Compound  Space group  System  Method  Remark  Result
FePd2Pt  Pmmm  -  PET-OMat-S (machine-learned potential)  -  lowest optical-branch frequency at the BZ center (negative for an imaginary mode) 102.4 cm-1
MgCd2Zn3O6  R3  -  SevenNet-l3i5 (machine-learned potential)  -  lowest optical-branch frequency at the BZ center (negative for an imaginary mode) 64.69 cm-1
L12 LiAl3  -  shear strain of +2.25% between the [001] and [110] directions  r2SCAN+D3(BJ)-ATM  -  lowest optical-branch frequency at the BZ center (negative for an imaginary mode) 228.4 cm-1
Ta2AsP  P-6m2  -  MACE-MPA-0 (machine-learned potential)  -  lowest optical-branch frequency at the BZ center (negative for an imaginary mode) 95.77 cm-1
Ga2PSb  P-4m2  -  PBEsol+D3(BJ)  -  lowest optical-branch frequency at the BZ center (negative for an imaginary mode) 61.69 cm-1
GeSi2  P3m1  -2.4% (11-20) biaxial strain, out-of-plane dimension fixed  DFT (PBEsol)  -  lowest optical-branch frequency at the BZ center (negative for an imaginary mode) 65.00 cm-1
Y2GeTiO6  R32  -  MACE-MPA-0+D3(BJ) (machine-learned potential)  -  lowest optical-branch frequency at the BZ center (negative for an imaginary mode) -286.4 cm-1
rock-salt silver bromide  -  -0.5% (111) biaxial strain  PW91  -  lowest optical-branch frequency at the BZ center (negative for an imaginary mode) 71.95 cm-1
Al3P2As  P3m1  -2.4% (0001) biaxial strain  DFT (PBEsol)  -  lowest optical-branch frequency at the BZ center (negative for an imaginary mode) 71.42 cm-1; mean clamped-ion dielectric constant 8.679
molybdenum disulfide (MoS2)  -  nanosheet  DFT (PBE)  -  lowest optical-branch frequency at the BZ center (negative for an imaginary mode) 276.7 cm-1
Ca4Bi2O  I4/mmm  -  PET-OMAD-S (machine-learned potential)  -  lowest optical-branch frequency at the BZ center (negative for an imaginary mode) 59.70 cm-1
ScAl3O6  R-3  -  SevenNet-l3i5 (machine-learned potential)  -  lowest optical-branch frequency at the BZ center (negative for an imaginary mode) 166.8 cm-1
TaNb2VO10  Pm  -  PET-OMat-S (machine-learned potential)  doubtful: it relaxed to a cell whose proportions differ from the given one's by over 8%  lowest optical-branch frequency at the BZ center (negative for an imaginary mode) -197.6 cm-1
Si2GeSn  P3m1  +3% (0001) biaxial strain  PET-OMAD-S (machine-learned potential)  -  lowest optical-branch frequency at the BZ center (negative for an imaginary mode) 63.30 cm-1
greenockite (cadmium sulfide)  -  -2.4% (0001) biaxial strain, out-of-plane dimension fixed  DFT-LDA  -  lowest optical-branch frequency at the BZ center (negative for an imaginary mode) 32.90 cm-1
alpha-alumina  -  P = 5 GPa  rigid-ion Morse (force field)  -  lowest optical-branch frequency at the BZ center (negative for an imaginary mode) 268.9 cm-1
GeHfO4  Cmmm  ε = -2.4% along [001], all other strain components zero  SevenNet-l3i5 (machine-learned potential)  -  lowest optical-branch frequency at the BZ center (negative for an imaginary mode) 136.7 cm-1
SiGe  Pmma  +0.5% (001) biaxial strain  DFT (PBE)  -  lowest optical-branch frequency at the BZ center (negative for an imaginary mode) 97.92 cm-1
Pb4SSe3  P4/mmm  -  r2SCAN meta-GGA  -  lowest optical-branch frequency at the BZ center (negative for an imaginary mode) -44.38 cm-1
cadmium iodide (CdI2)  -  nanosheet, in-plane strain: +2.25%, biaxial  PET-OMat-S (machine-learned potential)  -  lowest optical-branch frequency at the BZ center (negative for an imaginary mode) 44.80 cm-1
GaAlP2  P3m1  -  DFT (PBEsol)  -  lowest optical-branch frequency at the BZ center (negative for an imaginary mode) 86.83 cm-1
SnZr2WSe8  P3m1  -  GFN1-xTB (tight binding)  doubtful: it relaxed to a cell whose proportions differ from the given one's by over 8%  lowest optical-branch frequency at the BZ center (negative for an imaginary mode) -40.42 cm-1
2H-ScCuO2  -  -  DFT (PBE)  -  lowest optical-branch frequency at the BZ center (negative for an imaginary mode) 43.17 cm-1
Co3Fe  Pm-3m  -  PW91  -  lowest optical-branch frequency at the BZ center (negative for an imaginary mode) 186.6 cm-1